crystal & space group & system & method & remark & result \\
\hline
MgO(111) pre-hydroxylated to 13.1 bridging OH/nm², with 9.8 OH/nm² subsequently displaced by F & - & lateral cell area of 0.92 nm² & r2SCAN+rVV10 & from a provisional projection & mean F-Mg ICOHP (added F bonded to 3 Mg) -1.30 eV; mean F-Mg bond order ICOBI (added F bonded to 3 Mg) 0.10 \\
amorphous Ga-Zn oxide (Ga:Zn = 2:1) & - & Ga atom (bonded to 5 O; to 4 O without the defect; 2.98 Å from the defect) at interstitial H (charge -1; as H on metal; nearest metals Ga at 1.6 Å, Zn at 1.8 Å, Ga at 3.0 Å, Ga at 3.1 Å and Ga at 3.2 Å) & r2SCAN meta-GGA & not checked against measurements; a learned potential made the glass; usually not the lowest form at this charge; includes a lasting rearrangement of the glass; without the cell's charged background, about 0.2 eV higher per unit of positive charge; with the core hole its sign may differ & initial-state Ga 1s binding-energy shift (relative to its element's mean in the defect-free film) -0.09 eV; initial-state Ga 1s binding-energy shift (relative to the same atom without the defect) 0.00 eV \\
CoCl2(10-14) with one added CoCl2 unit & - & reaction Co* + PEt3(g) → Co(PEt3)* at the added Co atom (originally bonded to 4 Cl), lateral cell area of 1.49 nm² & RPBE//r2SCAN+rVV10 & not checked against measurements; its electronic state is in doubt & reaction energy of the ligand's uptake -1.30 eV \\
diamond cubic Si & Fd-3m & Se on Si's site next to interstitial N, in its lowest form at each charge & DD-r2SCAN & - & lowest principal value of the elastic dipole (positive if it expands the crystal) (charge +1, Fermi level at the valence band top) 2.8 eV; middle principal value of the elastic dipole (positive if it expands the crystal) (charge +1, Fermi level at the valence band top) 4.3 eV; highest principal value of the elastic dipole (positive if it expands the crystal) (charge +1, Fermi level at the valence band top) 20.7 eV \\
α-Al2O3 & R-3c & Y atom occupying an Al lattice site complexed with a Hf atom occupying an Al lattice site, charge 0, spin 1/2, about C3 symmetry, nucleus: Y with 6 O at 2.09 to 2.28 Å, part of the defect, 2.82 Å from the atom with the most spin & PBEsol on HSE06 geometries & hardly checked against measurements for such a metal; the orbital term is left out, and may be large; the isotropic part lacks core polarization & isotropic ⁸⁹Y hyperfine coupling a -20.5 MHz; axial ⁸⁹Y hyperfine coupling b (A∥ = a + 2b) -1.70 MHz \\
amorphous phase of In-Ga-Zn-O with 2:1:3 cation stoichiometry & - & O atom (bonded to 2 In and 1 Zn; to 3 In and 1 Zn without the defect; 3.27 Å from the defect) at interstitial H (charge -1; as a hydroxyl; nearest metals Zn at 2.4 Å, Zn at 2.5 Å, Ga at 2.5 Å, In at 2.8 Å and Ga at 3.0 Å) & r2SCAN meta-GGA & such values missed their lab check; a learned potential made the glass; metals trap two of the electrons, and in HSE06 such forms are almost never as stable as charge +1; includes a lasting rearrangement of the glass & quadrupole coupling C_Q of ¹⁷O 4.05 MHz; field-gradient asymmetry η 0.29 \\
gaseous Co(OAc)3 & - & name: tris(acetato)cobalt & binary-encounter-Bethe (BEB) theory on Hartree-Fock orbitals with an ωB97M-V threshold & not checked against measurements; its ionization threshold is unsure & electron-impact ionization rate coefficient (Maxwellian electrons, kT = 2 eV) 1.6e-16 m³/s; electron-impact ionization rate coefficient (Maxwellian electrons, kT = 3 eV) 1.8e-15 m³/s; electron-impact ionization rate coefficient (Maxwellian electrons, kT = 5 eV) 1.6e-14 m³/s; electron-impact ionization rate coefficient (Maxwellian electrons, kT = 10 eV) 1.1e-13 m³/s \\
wurtzite GaN & P63mc & Os on Ga's site, charge +3, spin 1, about C3v symmetry, nucleus: Ga with 4 N at 1.91 to 2.07 Å, 3.27 Å from the atom with the most spin, mean of 6 alike & r2SCAN on HSE06 geometries & - & quadrupole coupling eQVzz/h of ⁶⁹Ga 41.2 MHz; net spin on the atom (in its Voronoi cell) 0.014 electrons \\
initial complex formed between In(CH3)2F and HF in the gas phase before protolytic cleavage to In(CH3)F2 and CH4 & - & S = 0 & ωB97M-V//ωB97X-D3(BJ) & not checked against measurements & enthalpy at 298 K relative to the separated reactants -68.8 kJ/mol \\
substitutional In_Si near the interface of HfO2 with an Si(001) substrate & - & 3.0 Å deep in Si, interface 1, top HfO2/Si(001) interface & TASK & one site in one model; shallow levels aren't counted & stable charge with the Fermi level at the VBM of Si 0.00 e; stable charge with the Fermi level at the CBM of Si -1 e \\
reaction Ir(cyclo[CCH2CH2CHCHCH2CH2CH])(Cp)* → Ir(Cp)* + cyclo[CCH2CH2CHCHCH2CH2CH]* on Ir(100) & - & - & rev-vdW-DF2 & this method puts whole depositions too far uphill; an adsorbate's ring lies on the surface, and has nearly left its metal & reaction energy (each species adsorbed separately) -0.22 eV \\
α-quartz SiO2 & - & S atom occupying an O lattice site complexed with a Ga atom occupying a Si lattice site, charge +2, C1 symmetry, local vibrational mode: the only one, mainly a stretch of O-S, in a phonon gap & PBEsol at r2SCAN's lattice & its lab check passed, but had no case like this; may lie within the host's longitudinal optical band & harmonic wavenumber 866 cm-1 \\
amorphous In-Ga-Zn oxide (In:Ga:Zn = 2:3:1) & - & In atom (neighbours O at 2.07, 2.09, 2.14, 2.15 and 2.46 Å; nearest metal In at 3.27 Å; 4.1 Å from the defect) at an O vacancy with one H 3.0 Å away (charge 0; as H on metal; the missing O was bonded to 2 Ga and 1 Zn; the metals nearest to the vacant site are Zn at 2.1 Å, In at 2.1 Å, In at 2.5 Å, Ga at 3.2 Å and Ga at 3.6 Å) & LAK on r2SCAN geometries & a learned potential made the glass; this form is never the stable one in HSE06 & net s spin on the atom (in its PAW sphere) 0.003 electrons; net p spin on the atom (in its PAW sphere) -0.001 electrons; net d spin on the atom (in its PAW sphere) 0.000 electrons \\
amorphous phase of In-Ga-Zn-O with 1:3:6 cation stoichiometry & - & O atom (neighbours Ga at 1.84 Å (which has 4 O), Zn at 1.96 Å (3 O), Zn at 2.09 Å (5 O), Zn at 2.23 Å (4 O); 2.83 Å from the defect) at an O vacancy holding one H (charge +1; as H on metal; the missing O was bonded to 1 Ga and 3 Zn; nearest metals Ga at 1.8 Å, Zn at 2.0 Å, Zn at 2.3 Å, Zn at 2.8 Å and Ga at 3.4 Å) & HSE06 ΔSCF on r2SCAN geometries & not checked against measurements; a learned potential made the glass; without the cell's charged background, about 0.2 eV higher per unit of positive charge & core-level O 1s binding-energy shift (relative to its element's mean in the defect-free film) 0.01 eV \\
gaseous GaF2Br & - & name: bromodifluorogallium & binary-encounter-Bethe (BEB) theory on G0W0 levels//ωB97X-D3(BJ) & not checked against measurements & total electron-impact ionization cross section at 12 eV 0.00293 Å²; total electron-impact ionization cross section at 15 eV 0.683 Å²; total electron-impact ionization cross section at 20 eV 2.46 Å²; total electron-impact ionization cross section at 30 eV 5.06 Å²; total electron-impact ionization cross section at 50 eV 7.52 Å²; total electron-impact ionization cross section at 70 eV 8.34 Å² \\
polar orthorhombic (Pca21) ZrO2 with Si on 3.12% of the cation sites and Sn on 3.12% of the cation sites & - & at zero stress, single quasirandom Zr30SiSnO64 supercell without domain walls, tensor axes: 1 long axis, 3 along P (P = 0 in fluorite) & DFT (PBEsol) & not checked against measurements & piezoelectric constant d33 -3.1 pm/V; piezoelectric constant d31 -5.9 pm/V; piezoelectric constant d32 -3.3 pm/V; piezoelectric constant d15 -6.6 pm/V; piezoelectric constant d24 16.9 pm/V; piezoelectric constant d33,f of a clamped film (along c) -5.47 pm/V \\
amorphous phase of In-Ga-Zn-O with 4:1:1 cation stoichiometry & - & In atom (bonded to 4 O; to 5 O without the defect; 2.04 Å from the defect) at an O vacancy with one H 2.5 Å away (charge -1; as H on metal; the missing O was bonded to 4 In; the metals nearest to the vacant site are In at 1.9 Å, In at 2.0 Å, In at 2.0 Å, In at 2.4 Å and In at 3.7 Å) & r2SCAN meta-GGA & such values missed their lab check, which had only other elements; a learned potential made the glass; the structure isn't a minimum in HSE06; it may ionize in a larger cell; metals trap two of the electrons, and in HSE06 such forms are almost never as stable as charge +1; includes a lasting rearrangement of the glass & quadrupole coupling C_Q of ¹¹⁵In 193 MHz; field-gradient asymmetry η 0.33 \\
bixbyite In2O3 & Ia-3 & Zn atom occupying an In lattice site complexed with a Ti atom occupying an In lattice site, charge +1, spin 1/2, on the In site with 6 O at a mean 2.19 Å and the In site with 6 O at a mean 2.19 Å, about C1 symmetry, nucleus: In with 6 O at 2.15 to 2.26 Å, 2.26 Å from the atom with the most spin & DD-PBE0 on HSE06 geometries & a lower, rearranged state exists & quadrupole coupling eQVzz/h of ¹¹⁵In 169 MHz; net spin on the atom (in its Voronoi cell) -0.005 electrons \\
amorphous HfO2 on monolayer MoS2 & - & O atom (bonded to 3 Hf at 2.12 to 2.29 Å; 0.0 Å from the defect's centre; 2.0 Å into the amorphous HfO2 from the interface) at an O dangling bond (backed by three Hf) (charge 0; spin moment 1 μB; 2.0 Å into the amorphous HfO2 from the interface) in a stack & HSE06 on HSE06+D3(BJ) geometries & one small model of the interface; the carrier is trapped on other atoms nearby & intrinsic-atomic-orbital (IAO) charge of O (ground state) -0.87 e \\
interstitial H in amorphous In-Ti oxide (In:Ti = 5:1) & - & 155-atom sample no. 6, Fermi level at the conduction band minimum, against ½H2 & HISS & a learned potential made the glass; not checked against measurements & formation energy at the most stable site (charge +1) -0.93 eV; formation energy at the most stable site (charge -1, counting only the hydride at -1) 0.33 eV \\
bare AlN(10-10) & - & Cl atom (in Cl4Si2; bonded to Si; one of 2 alike) of reacted Si2Cl6 (split into Cl4Si2 (on Al and N) and 2 × Cl (on Al)), coverage 1.08 per nm² & r2SCAN ΔSCF on r2SCAN+rVV10 geometries & not checked against measurements; other products may be lower & core-level Cl 2p3/2 binding-energy shift (relative to Cl bonded to Si in gaseous Si2Cl6) -1.44 eV; initial-state part of the Cl 2p3/2 shift (relative to Cl bonded to Si in gaseous Si2Cl6) -0.28 eV; final-state (screening) part of the Cl 2p3/2 shift (relative to Cl bonded to Si in gaseous Si2Cl6) -1.16 eV \\
gaseous Ti(NCO)(NMe2)3 & - & name: tris(dimethylamido)(isocyanato)titanium & PBE0-D3(BJ)//ωB97X-D3(BJ) & not checked against measurements & vertical ionization energy 7.94 eV; adiabatic ionization energy 7.19 eV; adiabatic electron affinity 0.83 eV; anion vertical detachment energy 1.46 eV \\
amorphous Ga-Zn oxide (Ga:Zn = 1:2) & - & Zn atom (bonded to 4 O; to 5 O without the defect; 2.31 Å from the defect) at an O vacancy holding one H (charge -1; as H on metal; the missing O was bonded to 1 Ga and 3 Zn; nearest metals Zn at 1.8 Å, Zn at 1.9 Å, Ga at 2.3 Å, Zn at 2.4 Å and Zn at 3.3 Å) & r2SCAN meta-GGA & such values missed their lab check; a learned potential made the glass; metals trap two of the electrons, and in HSE06 such forms are almost never as stable as charge +1; includes a lasting rearrangement of the glass & quadrupole coupling C_Q of ⁶⁷Zn -24.6 MHz; field-gradient asymmetry η 0.78 \\
pristine Ni(111) & - & ordered monolayer of the alkyne C10H18 (R-C≡CH → RCC* + ½ H2, R = octyl), surface density 5.5 molecules per nm², 2 in each cell & rev-vdW-DF2 & - & number of gauche bonds in the tails 0 per cell; mean number of bonds to the surface 5.5 per molecule; mean bond length from the molecule's C to the surface's Ni 1.96 Å \\
reaction ScCp2Cl(g) + 1/2 Si2H6(g) → ScSi(s) + 2 CpH(g) + HCl(g) & - & - & ωB97M-V with measured sublimation enthalpies and rev-vdW-DF2's formation energy of the solid & this method missed its lab check & reaction enthalpy at 298 K 2.37 eV \\
pristine Al(111) & - & C atom (in C5H5; bonded to H and 2 C; one of 4 alike) of the adsorbed product of the step CoCp2 → Co(C5H5)* + C5H5*, surface concentration Γ = 0.91 nm⁻² & r2SCAN ΔSCF on r2SCAN+rVV10 geometries & its lab check passed, but had no case like this; the product may have lower forms & core-level C 1s binding energy (from the Fermi level, calibrated to one measured line) 284.15 eV \\
dissociation of adsorbed Al(CH3)2Cl into adsorbed Al(CH3)2 and Cl on CH3-precovered Al/Rh-terminated RhAl(110) (7.9 CH3/nm²) & - & simulation cell of 1.01 nm² in the surface plane & r2SCAN+rVV10//rev-vdW-DF2 & the same calculation in rev-vdW-DF2 missed its lab check on clean surfaces' barriers; the saddle has no imaginary mode on a rigid slab; the layer rearranges into a higher form than its reference, and a lower one may exist & activation barrier from the adsorbed reactant 2.23 eV; energy of the transition state relative to the gas-phase reactant 1.50 eV \\
transfer of one hydrogen atom from CH3CH(CH3)OH* to the surface, leaving CH3C(CH3)OH*, on Mo(110) initially covered with 2.3 Cp rings/nm² & - & simulation cell of 1.75 nm² in the surface plane & r2SCAN+rVV10//rev-vdW-DF2 & the same calculation in rev-vdW-DF2 missed its lab check on clean surfaces' barriers; the clean surface's cell may differ in width & energy of the transition state less that on the clean surface, both relative to the gas 0.34 eV \\
solid Sn3(Me)6S3 & - & molecular crystal, P43212, Z = 4 (primitive cell) & r2SCAN+rVV10//rev-vdW-DF2 & the same calculation in rev-vdW-DF2 missed its lab check on differences between like compounds; melting and decomposition are ignored & log10 of the vapor pressure in Pa (25 °C) -3.1; log10 of the vapor pressure in Pa (75 °C) -0.1; log10 of the vapor pressure in Pa (125 °C) 2.1; log10 of the vapor pressure in Pa (175 °C) 3.7; sublimation temperature at a vapor pressure of 1 Torr 400 K \\
second transition state in the aqueous cleavage of the Si-Sb bond of SiF3-SbH2 (a cluster model of antimony-doped silicon) by water & - & 3 further explicit waters, in pure water, associative path; at this point: Si-Sb breaks & ωB97M-V/SMD//B3LYP-D4 & - & Si-Sb Wiberg bond order (bond to the leaving group) 0.21; intrinsic atomic orbital charge on the central Si 2.04 e; intrinsic atomic orbital charge on the leaving Sb -0.44 e \\
pristine (-111) facet of m-HfO2 & - & Ta atom (bonded to 5 Cl, and to O of the surface) of intact adsorbed TaCl5, surface concentration Γ = 0.76 nm⁻² & r2SCAN ΔSCF on r2SCAN+rVV10 geometries & its lab check passed, but had no case like this; its calibration, in a metal, may not carry over; less sure for a transition metal in a compound & core-level Ta 4f7/2 binding energy (from the vacuum level of the adsorbate-free surface, calibrated to one measured line) 32.09 eV \\
CH3OH(ads) → CH3(ads) + OH(ads) on Cp-precovered Rh(211) (1.7 (Cp) per nm²) & - & simulation cell of 1.78 nm² in the surface plane & rev-vdW-DF2 & this method missed its lab check on clean surfaces' barriers; the layer rearranges into a higher form than its reference, and a lower one may exist; the search may have missed a lower arrangement of the layer; the clean surface's cell may differ in width & energy of the transition state less that on the clean surface, both relative to the gas 0.36 eV \\